compound & space group & case & theory & remark & result \\
\hline
bare Ir(111) surface & - & band of the symmetric C-H stretch of CH3 bonded to Si (3 modes per cell) at the reacting site before the step SiMe3* → SiMe2* + Me* (earlier: SiMe3(NMe2) dissociates at its bond to NMe2), cell area 1.0 nm² & rev-vdW-DF2 & not checked against measurements & infrared intensity (per cell, field normal to the surface) 9.2 km/mol \\
amorphous Ga2O3 & - & O atom (bonded to 3 Ga; 3.40 Å from the defect) at an O vacancy (charge 0; the missing O was bonded to 2 Ga; nearest metals Ga at 1.4 Å, Ga at 1.6 Å, Ga at 2.7 Å, Ga at 3.6 Å and Ga at 3.6 Å) & DFT-r2SCAN & not checked against measurements; a learned potential made the glass; with the core hole its sign may differ & initial-state O 1s binding-energy shift (relative to its element's mean in the defect-free film) 0.95 eV; initial-state O 1s binding-energy shift (relative to the same atom without the defect) 0.04 eV \\
gaseous NF & - & name: nitrogen monofluoride & G0W0@ωB97X-D3(BJ)//ωB97X-D3(BJ) & not checked against measurements & binding energy of occupied level 7 (counted from the highest, with levels of like energy grouped) 26.3 eV; binding energy of occupied level 8 (counted from the highest, with levels of like energy grouped) 40.4 eV; binding energy of occupied level 9 (counted from the highest, with levels of like energy grouped) 41.9 eV \\
4H-SiC & P6$_3$mc & B$_{\mathrm{C}}$-S$_{\mathrm{C}}$, 4H, -1 charge state, two C sites coordinated by 4 Si (1.88–1.90 Å) and by 4 Si (1.89 Å) respectively & DFT-r2SCAN & - & Bader charge of Si (one atom 1.3 Å from the defect's centre) 2.51 e; Bader charge of Si (one atom 2.2 Å from the defect's centre) 2.71 e; Bader charge of Si (mean over 2 atoms 2.5 Å from the defect's centre) 2.56 e; Bader charge of Si (one atom 3.2 Å from the defect's centre) 2.72 e; Bader charge of Si (one atom 3.3 Å from the defect's centre) 2.58 e; Bader charge of C (one atom 3.4 Å from the defect's centre) -2.79 e \\
clean tetragonal W$_2$N(001) with the β-Mo$_2$N structure & - & ordered monolayer of the amine C12H27N (R-NH2 → RNH2*, R = dodecyl), 1-molecule cell, 5.46 molecules/nm² & r2SCAN+rVV10 on rev-vdW-DF2 geometries & not checked against measurements & work function of the uncoated surface 3.92 eV \\
reaction RuCl2(CO)3(g) + 5/2 AlH(CH3)2(g) → RuAl(s) + 5/4 Al(CH3)2Cl(g) + 1/4 AlCl3(g) + 3 CO(g) + 5/2 CH4(g) & - & - & ωB97M(2) with measured sublimation enthalpies and rev-vdW-DF2's formation energy of the solid & the same calculation in ωB97M-V missed its lab check & reaction enthalpy at 298 K -4.74 eV \\
otherwise unpassivated GaSb(110) surface & - & reaction AsH3(g) + CH3* → AsH2* + CH4(g) (exchange with a surface group; the molecule's H atom bonds to the surface group's C atom, and the rest of the molecule stays on the surface) at a surface Ga atom, with an H-terminated Sb neighbour, 1.58 nm² supercell & RPBE//r2SCAN+rVV10 & not checked against measurements & adsorption energy before reaction (negative if bound) -0.03 eV; reaction energy (from the separated reactants to the separated products) -0.87 eV; reaction energy (from the separated reactants to the adsorbed products, before desorption) -0.73 eV; desorption energy of the gaseous product -0.13 eV \\
interstitial hydrogen near the interface between amorphous HfO$_2$ and monolayer WS$_2$ & - & z = 5.6 Å into a-HfO$_2$ (z = 0 at interface 2), nearest bonded atoms 1 O at q = +1 and 3 Hf at q = -1 & TASK & one site in one model; the H stays a proton, with its electrons on the stack's own atoms; its depth differs with its charge; the same calculation in HSE06 missed its lab check & effective correlation energy U (charge 0) -4.32 eV \\